DFT results

scalar-relativistic LDA run on isolated neutral Rh–Hg atom pair, lowest electronic state obtained, classical binary collision, repulsive part of the potential only, energy in the centre-of-mass frame (remark: not checked against measurements) finished: diffusion cross section at 100 eV = 5.46 Å², diffusion cross section at 300 eV = 3.58 Å², diffusion cross section at 1000 eV = 2.08 Å², diffusion cross section at 3000 eV = 1.18 Å²
scalar-relativistic ωB97M-V run on an isolated pair of neutral Ar and Ge atoms, lowest electronic state found, classical scattering by the repulsive part of the potential, by centre-of-mass energy (remark: not checked against measurements) finished: diffusion cross section at 100 eV = 3.75 Å², diffusion cross section at 300 eV = 2.13 Å², diffusion cross section at 1000 eV = 1.06 Å², diffusion cross section at 3000 eV = 0.514 Å²
scalar-relativistic PBE0 run on isolated neutral Ga–I atom pair, lowest electronic state obtained, classical binary collision, repulsive part of the potential only, energy in the centre-of-mass frame (remark: not checked against measurements) finished: diffusion cross section at 100 eV = 4.68 Å², diffusion cross section at 300 eV = 2.95 Å², diffusion cross section at 1000 eV = 1.65 Å², diffusion cross section at 3000 eV = 0.866 Å²
scalar-relativistic ωB97M-V run on an isolated pair of neutral Al and Mn atoms, lowest electronic state found, classical scattering by the repulsive part of the potential, by centre-of-mass energy (remark: not checked against measurements) finished: diffusion cross section at 100 eV = 2.97 Å², diffusion cross section at 300 eV = 1.73 Å², diffusion cross section at 1000 eV = 0.789 Å², diffusion cross section at 3000 eV = 0.359 Å²
scalar-relativistic PBE0 run on isolated neutral Si–In atom pair, lowest electronic state obtained, classical binary collision, repulsive part of the potential only, energy in the centre-of-mass frame (remark: not checked against measurements) finished: diffusion cross section at 100 eV = 3.83 Å², diffusion cross section at 300 eV = 2.34 Å², diffusion cross section at 1000 eV = 1.21 Å², diffusion cross section at 3000 eV = 0.575 Å²
scalar-relativistic r2SCAN run on isolated neutral H–In atom pair, lowest electronic state obtained, classical binary collision, repulsive part of the potential only, energy in the centre-of-mass frame (remark: not checked against measurements) finished: diffusion cross section at 100 eV = 1.11 Å², diffusion cross section at 300 eV = 0.531 Å², diffusion cross section at 1000 eV = 0.196 Å², diffusion cross section at 3000 eV = 0.0627 Å²
scalar-relativistic CCSD(T) run on an isolated pair of neutral Ne and Re atoms, lowest electronic state found, classical scattering by the repulsive part of the potential, by centre-of-mass energy (remark: not checked against measurements) finished: diffusion cross section at 100 eV = 3.34 Å², diffusion cross section at 300 eV = 1.97 Å²
scalar-relativistic r2SCAN run on isolated neutral Cl–Os atom pair, lowest electronic state obtained, classical binary collision, repulsive part of the potential only, energy in the centre-of-mass frame (remark: not checked against measurements) finished: diffusion cross section at 100 eV = 4.04 Å², diffusion cross section at 300 eV = 2.57 Å², diffusion cross section at 1000 eV = 1.40 Å², diffusion cross section at 3000 eV = 0.719 Å²